DFT results

r²SCAN gives SiC (space group F-43m) (in compression along [111], other stresses relaxed) a volume change (at 24% compressive strain) of -15.3 %, a volume change (at 26% compressive strain) of -16.0 % and a volume change (at 28% compressive strain) of -15.3 %.